| crystal | case | functional | remark | initial-state part of the O 1s shift (relative to the substrate's own line) [eV] |
|---|---|---|---|---|
| α-cristobalite SiO2(101) with 4.9 single silanols per nm² | surface O atom (bonded to Si, and to Sb of the adsorbate; 0.4 Å below the adsorbate-free surface's top heavy atom) beside the adsorbed product of the step O-Sb(NMe2)2* + H → O-Sb(NMe2)(NMeCH2)* + H2 (earlier: Sb(NMe2)3 binds at O-H and loses NMe2 as HNMe2), coverage 0.61 per nm² | r²SCAN ΔSCF on r²SCAN+rVV10 geometries | its lab check passed, but had no case like this; the product may have lower forms | -0.37 |